Calculated properties

HfO2 (Pca21), C_O defect, at the O site with 4 Hf neighbors (average distance 2.18 Å), spin moment 0 μB in the +6 charge state and 1 μB in the +5 charge state, with the +6 charge state in a metastable structure by DFT-HSE06 (remark: it has rearranged away from the named sites; one charge is never the lowest (negative U); an unsure charge correction; a lower structure may be missing; such barriers missed their lab check, and real ones can be far lower) → classical thermal barrier for hole capture from the 1D configuration-coordinate model, starting charge state +5 0.01 eV, Marcus barrier for hole capture in charge state +5 0.00 eV
Ge(111) terminated with one F per outermost Ge atom, etch step Br2(g) → Br (on a further Ge) + Br (on a further Ge), with the surface's Ge-Ge and Ge-Ge parted, and Ge-F formed, and Ge-F parted (the first reaction of Br2 near the Ge-Ge back bond of (*Ge)GeF3; once the site has reacted with 2 F2), cell area 1.25 nm² by r2SCAN+rVV10 (remark: an adsorbed atom starts beneath the surface) → Br-Br distance at the transition state, a bond that the reaction breaks 2.63 Å, lower bound on ν‡, the imaginary frequency at the saddle point 77 1/cm
cubic Y2O3, Ti_Y defect, most favourable atomic arrangement for each defect charge by DD-r2SCAN (remark: not checked against measurements) → relaxation volume (charge state +1, electron reservoir at the VBM) -15.5 Å³, relaxation volume (charge state +1, electron reservoir at the CBM) -10.8 Å³, dΔE_f/dε for (001) in-plane biaxial strain (positive in tension), q = +1, εF = 0 at the VBM 151 meV/%, strain derivative of the defect formation energy for uniaxial stress along [110] (tensile strain positive), charge state +1, EF at the VBM, minimum over defect orientations 46 meV/%, maximum strain derivative of the defect formation energy over orientations, uniaxial tension along [110], charge state +1, Fermi level at the VBM 76 meV/%
rutile TiO2 (P42/mnm), Co on Ti's site, charge -1, spin 2, about D2h symmetry, nucleus: Ti with 6 O at 1.90 to 1.99 Å, 2.93 Å from the atom with the most spin, mean of 2 alike by r2SCAN on HSE06 geometries (remark: hardly checked against measurements for such a metal; the ground state is unsure; in a test radical the isotropic part was over 25% off the all-electron value) → ⁴⁷Ti Fermi contact term a_iso 0.56 MHz, axial component of the ⁴⁷Ti hyperfine tensor, (A∥ − a_iso)/2 -0.15 MHz
reaction Al(C2H5)(Cp)* → Al(Cp)* + C2H5* on Al/Rh-terminated RhAl(110) by harmonic transition-state theory on optB88-vdW//rev-vdW-DF2 (remark: the same calculation in rev-vdW-DF2 missed its lab check on barriers; an adsorbate's ring lies on the surface, and has nearly left its metal) → log10 of the forward rate constant in s⁻¹ at 200 °C 4.0, log10 of the forward rate constant in s⁻¹ at 300 °C 5.7, log10 of the forward rate constant in s⁻¹ at 400 °C 6.9
amorphous InGaZnO4 with 6.9 OH per nm², gain peak (mostly the bend of OH bonded to Ga and In) in the infrared difference spectrum (after less before, reacting groups only, field normal to the surface, 20 cm-1 line width) of the step O-MoO2Cl* + H2O → O-MoO2(OH)* + HCl (earlier: MoO2Cl2 binds at O-H and loses Cl as HCl), 1.2 nm² cell by r2SCAN+rVV10 (remark: not checked against measurements; one small patch, and a learned potential made the glass; the product may have lower forms) → infrared intensity per cell of a single line as high as the gain peak 1.2 km/mol
4H-SiC, N_i–S_C center, 4H polytype, charge 0, spin 1/2, on the hexagonal site of C, about C1 symmetry, nucleus: S with 1 N at 1.59 Å and 3 Si at 2.07 to 2.37 Å, part of the defect, 2.14 Å from the atom with the most spin by DD-PBE0 on HSE06 geometries (remark: this charge is never the stable one) → CQ(³³S) -32.3 MHz, net spin within the atom's Voronoi cell 0.022 electrons
rutile GeO2 (P42/mnm) with Cl on 1.04% of the O sites (7.5×10²⁰ cm⁻³), periodic array of neutral dopants, at the undoped r2SCAN lattice, no spin-orbit coupling by TASK on r2SCAN geometries (remark: not checked against measurements) → electron–dopant scattering potential (rms matrix element × cell volume) for states 0.62 Å⁻¹ apart and 1.07 eV from the band edge 100 eV Å³
θ-Al2O3, Mg_Al–F_O center, charge +1, spin 1/2, on the O site with 3 Al at a mean 1.83 Å and the Al site with 6 O at a mean 1.93 Å, about C1 symmetry, nucleus: Al with 4 O at 1.73 to 1.83 Å, 1.83 Å from the atom with the most spin by DD-PBE0 on HSE06 geometries (remark: HSE06, which gave the structure, may spread the hole too far; the isotropic part lacks core polarization) → isotropic ²⁷Al HFCC -23.0 MHz, axial part b of the aluminum-27 hyperfine interaction (A∥ = A_iso + 2b) 1.42 MHz
amorphous SiO_x (x = 1.5) in a supercell of composition Si44O66, one Ar atom, most stable site in a single supercell, center 3.08 Å from the nearest unperturbed host atom, shortest guest–host distance d(Ar–O) = 3.14 Å by r2SCAN+rVV10 (remark: not checked against measurements; the glass is a bond-switching model) → insertion energy (from the gas phase, negative when bound) -0.26 eV, ZPE correction to the solution energy 0.01 eV
polar orthorhombic (Pca21) ZrO2 with Ba on 6.25% of the cation sites and W on 6.25% of the cation sites, zero external stress, single Zr28Ba2W2O64 SQS cell, concerted ferroelectric switching via tetragonal geometry by r2SCAN+rVV10 (remark: the tetragonal structure is distorted) → volume per cation site (TS) 35.22 Å³, calculated VBM–CBM gap (at the transition state) 3.12 eV
initially bare Ru(10-10), after adsorbing 13.1 N per nm², reaction NH3(g) → N(surface) + 3/2 H2(g), 0.92 nm² cell by RPBE//r2SCAN+rVV10 (remark: r2SCAN+rVV10 missed its lab check; a rebuilt layer, which a real surface needn't reach; r2SCAN+rVV10's magnetism here may be an artefact) → avg. reaction energy, zero to current coverage 0.94 eV
amorphous SiO2 with 1.4 free OH groups per nm², one impact of a neutral 5 eV Cl atom, incident along the normal, aimed at a point 0.1 Å from the highest Si atom, on a line that passes 1.28 Å from O at the top and 1.96 Å from H 0.1 Å above the top, slab at 0 K, at the moment of the greatest force on the projectile by PBEsol on r2SCAN geometries (remark: not checked against measurements; one trajectory, not a mean; a learned potential made the glass) → E_pot relative to the resting slab plus the isolated projectile 2.06 eV
Si dangling bond (backed by three C) with added SH near the interface of nitrided SiO2 on the polar faces of 4H-SiC, 0.7 Å from interface 1 into the 4H-SiC, Si-face (0001) 4H-SiC in contact with nitrided SiO2 by DFT-r2SCAN (remark: one site in one model; its depth differs with its charge; this method missed its lab check) → r(S-H) at charge 0 1.343 Å, sulfur–hydrogen harmonic stretching wavenumber, charge state 0 2650 1/cm, anharmonic S-H stretch wavenumber, charge state 0 2534 1/cm, S-D stretch frequency in the harmonic approximation, charge state 0 1903 1/cm, anharmonically corrected S-D stretch wavenumber for charge state 0 1843 1/cm
SiH2I2* → SiHI2* + H* over Si-terminated TaSi2(10-12) in the presence of 7.9 CH3 per nm², A = 1.53 nm² by RPBE//rev-vdW-DF2 (remark: the layer has a lower arrangement that the search missed; the surface itself rearranges; the saddle is mainly another motion than the bond's breaking; it binds differently on the clean surface; the clean surface's value is doubtful) → transition-state destabilisation relative to the clean surface, both energies referenced to the gas (positive = less stable) 1.81 eV
beta-Ga2O3 (C2/m), Fe on Ga's site next to Zn on Ga's site, charge 0, spin 2, on the Ga site with 4 O at a mean 1.84 Å and the Ga site with 6 O at a mean 2.00 Å, about C1 symmetry, nucleus: O with 2 Ga at 1.85 to 1.94 Å and 1 Fe at 1.96 Å, 1.96 Å from the atom with the most spin by r2SCAN on HSE06 geometries → nuclear quadrupole coupling constant of ¹⁷O 4.28 MHz, net spin within the atom's Voronoi cell 0.168 electrons
AlRu (Pm-3m), rearranged configuration of N initially on the Al site by DFT-r2SCAN (remark: not checked against measurements; a host atom left its site as it relaxed) → ΔEf relative to the most stable N site (Ru-rich limit set by E_f = 0 for a native defect) 1.72 eV, ΔEf relative to the most stable N site (Al-rich limit set by E_f = 0 for a native defect) 2.66 eV, formation energy relative to the most stable N site, at the midpoint of the chemical potential range 2.19 eV
bare (-111) surface of the monoclinic polymorph of ZrO2, ordered monolayer of the phosphonic acid C6H6F9O3P (R-PO(OH)2 → RPO3H* + H*, R = 1H,1H,2H,2H-perfluorohexyl, H* on a surface anion), 2.25 molecules/nm², 1 per cell by rev-vdW-DF2 (remark: this kind of calculation missed its lab check; such tilts were far too large; protons moved, so the layer isn't quite the equation's product) → chain tilt angle from the surface normal 62 °
gaseous Hf(CH3)2F2 by ωB97X-D3(BJ) → permanent dipole moment 1.33 D
beta-Si3N4, C_Si–B_Si center, total spin moment of 0 μB in the -1 charge state and 1 μB in the -2 charge state by HISS (remark: the pair isn't bound at some charges; from an extrapolated curve; such values missed their lab check) → Franck–Condon relaxation energy in charge state -2 after a vertical transition from charge state -1 2.81 eV, Huang–Rhys factor S for relaxation in charge state -2 from the geometry of charge state -1 59
AlOs (Pm-3m), free-standing (100) slab, 1.95 nm thick,, 13 atomic layers thick, Al-terminated top and bottom, current in the [010] direction at 300 K by RPBE on rescaled r2SCAN geometries (remark: not checked against measurements) → ballistic conductance per unit width at E − EF = -0.2 eV 28.2 G₀/nm, ballistic conductance per unit width at E − EF = -0.1 eV 27.4 G₀/nm, ballistic conductance per unit width at E − EF = +0.1 eV 23.3 G₀/nm, ballistic conductance per unit width at E − EF = +0.2 eV 20.5 G₀/nm
a parallel bilayer of CdCl2 on GaSe with its upper layer shifted 7/12 of the cell's long diagonal from AbbA AbC stacking, sites lettered from the bottom, anions in capitals, strained to a common lattice, AbbA BcA is at 1/3 by r2SCAN+rVV10 (remark: not checked against measurements) → energy measured from the AbbA BcA stacking sequence 6.72 meV per unit cell, vertical separation between the closest atomic planes of neighboring layers 3.230 Å, Δφ (electrostatic potential in vacuum, above minus below) 48.7 mV
pristine Si(100) in the p(2×2) buckled-dimer reconstruction after an uptake of 0.8 HBr nm⁻², recoil ejection of SiH from the surface, SiH recoiling as a unit along the outward normal, bound to the surface by 3 Si–Si bonds, its Si initially 2.02 Å below the uppermost atom, 1.18 nm² supercell at 0 K by DFT-r2SCAN → mean silicon-silicon bond length to the surface before the kick 2.38 Å, r(Si–H) within the group, before the kick 1.49 Å, sum of Bader charges over the group's atoms prior to recoil 0.16 e
bixbyite In2O3 (Ia-3), Ca on In's site, C2-symmetric In site, charge +1 by DFT-PBEsol → on-site IFC of Ca (softest axis) 9.9 eV/Å², intermediate principal value of the onsite force-constant tensor Φii of the calcium atom 13.4 eV/Å², on-site spring constant k_max of calcium in the direction of greatest stiffness 16.0 eV/Å²
amorphous Ga-Zn oxide (Ga:Zn = 1:1), O atom (bonded to 2 Ga and 1 Zn; 3.38 Å from the defect) at interstitial H (charge -1; as H on metal; nearest metals Zn at 1.6 Å, Zn at 1.8 Å, Ga at 2.9 Å, Zn at 3.2 Å and Zn at 3.3 Å) by DFT-r2SCAN (remark: not checked against measurements; a learned potential made the glass; usually not the lowest form at this charge; without the cell's charged background, about 0.2 eV higher per unit of positive charge; with the core hole its sign may differ) → O 1s BE shift (initial state only) vs. mean O BE of the defect-free film 0.44 eV, initial-state contribution to the O 1s binding energy shift, referenced to the same atom with no defect present 0.15 eV
SiCl2F2 adsorbed on Si-terminated HfSi(210) (axes b < c < a) by RPBE//rev-vdW-DF2 (remark: the same calculation in rev-vdW-DF2 missed its lab check) → adsorption energy E_ads (negative = bound) 0.16 eV, E_form using HF, SiH4, HCl and H2 gases as references -3.53 eV
amorphous In-Ga-Zn oxide (In:Ga:Zn = 1:3:6), O atom (bonded to 2 Ga and 1 Zn; 2.72 Å from the defect) at an O vacancy holding one H (charge -1; as H on metal; the missing O was bonded to 1 Ga and 3 Zn; nearest metals Ga at 1.8 Å, Zn at 2.0 Å, Zn at 2.0 Å, Zn at 2.6 Å and In at 3.3 Å) by HSE06 on r2SCAN geometries (remark: such values missed their lab check; a learned potential made the glass; it may ionize in a larger cell; metals trap two of the electrons, and in HSE06 such forms are almost never as stable as charge +1) → NQCC C_Q for ¹⁷O 4.54 MHz
W (Im-3m), step along [01-1] (that of faces tilted towards (111)) on the (211) surface, unreconstructed, one layer high, from the vicinal (322) surface with terraces 9.1 Å wide by r2SCAN+rVV10 on rescaled PBEsol geometries (remark: run without spin, though a magnetic state lies lower; such dipoles came out smaller than the few measured ones) → electric dipole moment of one repeat length of step (positive for work function change ΔΦ < 0) 0.176 D
wurtzite Al0.67Sc0.33N in which Hf replaces 8.33% of the cations and C replaces 8.33% of the anions, zero stress, single Al28Sc16Hf4C4N44 SQS, lowest-energy unconstrained switching path found, 48 f.u. reversed by DFT-r2SCAN (remark: not checked against measurements) → polarization switching barrier 49.9 meV per formula unit
freestanding (110)-oriented cubic fluorite CeO2 (Fm-3m) film 8 cation layers thick, NH3 coverage of 2 per 42 Å² on each side by r2SCAN+rVV10 (remark: not checked against measurements) → mean nearest-neighbor cation–anion distance in cation layer 1 from the surface (two-face average) 2.287 Å, mean nearest-neighbor cation–anion distance in cation layer 2 from the surface (two-face average) 2.353 Å, mean nearest-neighbor cation–anion distance in cation layer 3 from the surface (two-face average) 2.347 Å, mean nearest-neighbor cation–anion distance in cation layer 4 from the surface (two-face average) 2.350 Å
a bilayer of GaSe-type GaInSe2 (Se-Ga-In-Se from the bottom) in AbbA AbbA stacking, sites lettered from the bottom, anions in capitals by rev-vdW-DF2 (remark: not checked against measurements; sensitive to the choice of valence shells) → ΔE_stack w.r.t. AbbA BccB 79.11 meV per unit cell, vertical separation between the closest atomic planes of neighboring layers 3.807 Å
orthorhombic Hf0.5Zr0.5O2 between TiN(111) electrodes, interstitial N (1.4 Å outside the electrode's outer plane that the polarization points towards; nearest its centre are N at 0.0 Å, Ti at 2.1 Å and Ti at 2.2 Å) in a stack by PBEsol on r2SCAN geometries (remark: atoms' shifts narrowly missed their lab check; one small model of the interface; the stack's own moments are left out) → defect-induced initial-state N 1s CLS of a single atom at 3.0 Å from the centre of the defect 0.01 eV, average initial-state N 1s BE shift due to the defect for 2 atoms 3.1 Å from its center 0.03 eV, change in O 1s binding energy on introducing the defect (initial-state model, single atom, lower in value of 2 kinds of site 3.1 Å from the defect centre) -0.07 eV, initial-state O 1s core-electron binding energy shift (ΔCEBE) induced by the defect on one atom lying 3.1 Å from its centre, the higher in value of 2 classes at that radius 0.01 eV, initial-state contribution to the defect-induced O 1s binding-energy shift ΔEB, averaged over 2 atoms 3.3 Å from the defect center (algebraically lower of 2 distinct shifts at that distance) -0.07 eV, initial-state O 1s core-electron binding energy shift (ΔCEBE) induced by the defect on one atom lying 3.3 Å from its centre, the higher in value of 2 classes at that radius 0.06 eV